First-principles data

Compound; Symmetry; Case; Functional; Remark; Net spin on the atom (in its Voronoi cell) [electrons]
diamond cubic Si; Fd-3m; interstitial Ta, charge +1, spin 1, about C3v symmetry, nucleus: Ta with 10 Si at 2.44 to 2.81 Å, part of the defect and with the most spin; r2SCAN on HSE06 geometries; "the ground state is unsure; sensitive to the k-mesh"; 0.642